Simulation summary

According to MACE-MPA-0 (machine-learned potential), Heusler MnCo2Si (Fm-3m) has a lowest Γ-point phonon frequency excluding acoustic modes (imaginary reported as negative) of 230.1 cm-1.
At the PBE0@PBE level, Cs2Zn2Cl3Br3 (P-6m2) shows a calculated band gap of 5.51 eV.
According to MACE-MPA-0+D3(BJ) (machine-learned potential), Ca3SiSe (Imma) (-3% biaxial strain in the (001) plane) (remark: without LO-TO splitting) has an ω_max(Γ) of 261 cm-1.
At the DFT-PBEsol level, TaWTi6C8 (P2/m) shows a volume per atom of 10.1 Å3/atom.
At the DFT-PBE level, Pb2TiSnO6 (P4/mmm) shows a calculated density of 8.475 g/cm^3, an average nearest-neighbor distance of 2.155 Å, a unit-cell parameter a of 4.058 Å, a unit-cell parameter c of 8.055 Å and an average distance from the Ti site to its 6 nearest neighbors of 1.998 Å.
At the PBE+rVV10L level, a sheet of Hf3TaS6Se2 shows a density of states within about 0.2 eV of the Fermi energy of 0.287 states/eV per atom.
At the DFT-PBE level, GaC (P63/mmc) shows a density of states within about 0.2 eV of the Fermi energy of 0.396 states/eV per atom.
At the PBE+D3 level, In2SbF (P4/nmm) (on the lattice of In2AsF) shows a calculated band gap of 0.00 eV.